Al2SSe2 monolayer, α-In2Se3 structure, sulfur-aluminum-selenium-aluminum-selenium from the bottom, the polar form is the one with its fourfold metal below, in a form with sixfold metals and the middle anion off-centre, on the polar form's lattice / r2SCAN+rVV10 (remark: not checked against measurements) / E − E_polar 112.41 meV per 5-atom cell
an α-In2Se3-type monolayer of Ga2Se2Te (Se-Ga-Te-Ga-Se from the bottom), in a form with sixfold metals and the middle anion centred (AbCaB), on the polar form's lattice / r2SCAN+rVV10 (remark: not checked against measurements; rough, as the gap is nearly or fully closed; the gap closes away from the polar form, so it's sensitive to the k-mesh; the polar form is unstable) / E − E_polar 192.53 meV per 5-atom cell
Al2O3 monolayer (α-In2Se3 prototype), in a form with sixfold metals and the middle anion off-centre, on its own relaxed lattice / r2SCAN meta-GGA (remark: not checked against measurements) / E − E_polar -36.57 meV per 5-atom cell
GaInS2Se monolayer of the α-In2Se3 structure type, stacked S-Ga-Se-In-S upward from the bottom, relative to the polar form with its fourfold metal at the bottom, AbCaB form (both metals sixfold, middle anion centred), on the polar lattice / DFT-LDA (remark: not checked against measurements) / E − E_polar 239.34 meV per 5-atom cell